First-principles data

At the the study of a defect (r2SCAN, against HSE06's band edges) level, interstitial O in Ba7SrTi8O24 (I4mm) shows an E_f(defect) at EF = (EV + EC)/2 for the most favorable chemical potentials of 2.75 eV and a midgap interstitial formation energy E_form relative to the elemental phase of 1.65 eV.

According to r2SCAN+U, Sr15Cu8Ir8SbO48 (#1) has a G of 52 GPa and a tensile modulus of 138 GPa.

According to r2SCAN+rVV10, Ti2Rh5Sn (Pbam) has an incompressibility of 224 GPa.

At the the study of adsorption in BEEF-vdW (on RPBE's structures) level, the TaPd2(110) surface (#71) (slab: large) shows a Bayesian error estimate σ for the adsorption energy of oxygen (BEEF-vdW) of 0.24 eV.

According to r2SCAN meta-GGA, the Bi15SbO24(11-1) surface (#1) has a specific surface energy of 0.20 J/m2.

According to r2SCAN meta-GGA, CaB2C6 (#42) has a theoretical density of 2.17 g/cm^3, an energy above the lowest-energy combination of other phases of 42 meV atom⁻¹ and an atomization energy per atom of 6.89 eV/atom.

According to r2SCAN+U, MgMnSi2O6 (#15) has a ΔEf of -2.91 eV/atom.

At the r2SCAN meta-GGA level, the (101) surface of Sc2Au (Pnma) shows a vacuum work function of 3.58 eV.

According to RPBE, the (10-10) surface of SrAg2Al3 (P6/mmm) has a ΔE_COOH* (RPBE) of -1.33 eV, a ΔE_HCOO* (RPBE) of -2.58 eV and a COOH adsorption energy minus HCOO adsorption energy using the RPBE functional of 1.252 eV.

At the r2SCAN meta-GGA level, ZrGa2 (#65) shows a theoretical density of 7.20 g/cm^3, an energy above the lowest-energy combination of other phases of 26 meV atom⁻¹, an atomization energy per atom of 4.40 eV/atom and a D(EF) of 0.31 per eV per atom.

At the r2SCAN meta-GGA level, MnCoP (#62) shows a G of 114 GPa and a tensile modulus of 281 GPa.

According to r2SCAN meta-GGA, Sc2Ir2O7 (#227) has a net magnetization of 0.18 μB per atom.